## low-density amorphous InGaZnO4 (5.24 g/cm³), O atom (neighbours Ga at 1.86 Å (which has 3 O), Zn at 2.06 Å (5 O), Zn at 2.16 Å (4 O), In at 2.19 Å (5 O); 2.7 Å from the defect) at interstitial H (charge -1; as H on metal; nearest metals Ga at 1.6 Å, Ga at 2.5 Å, In at 2.7 Å, Ga at 3.2 Å and Ga at 3.8 Å)
HSE06 on r2SCAN geometries results
remark: such values missed their lab check; a learned potential made the glass; usually not the lowest form at this charge
¹⁷O quadrupole coupling constant (C_Q): 4.88 MHz
asymmetry η_Q of the quadrupole coupling tensor: 0.38